one potassium atom on free-standing monolayer 1H-MoTe2 with one molybdenum vacancy (at its adsorption site) was studied in r2SCAN+rVV10 (remark: this method missed its lab check), where its normal distance to the central plane of the 2D layer equals 4.40 Å.